- ordered CdS0.5Te0.5 (Cm): GGA-PBEsol average volume per atom 24.1 Å^3/atom
- ordered Hf0.5Zr0.5C (R-3m), -2.4% strain applied along the [1-100] axis: PET-OMat-S (machine-learned potential) average volume per atom 12.6 Å^3/atom
- BiBr6Cs2Li (Fm-3m): GGA-PBE average volume per atom 36.5 Å^3/atom
- Ta3NbC4 (Cmmm), -1% uniaxial strain along [010]: MACE-MPA-0 (machine-learned potential) average volume per atom 11.2 Å^3/atom
- Se4SnTi (P-3m1): rev-vdW-DF2 average volume per atom 24.0 Å^3/atom
- BaO2SSn (P4/mmm), under an applied pressure of 6 GPa: GGA-PBEsol average volume per atom 16.9 Å^3/atom
- chalcopyrite CdSnAs2 (I-42d): revPBE average volume per atom 30.7 Å^3/atom
- ZrSe2 (zirconium(IV) selenide) (P-3m1), +1% strain applied along the [1-100] axis: PBE+D3(BJ) average volume per atom 24.4 Å^3/atom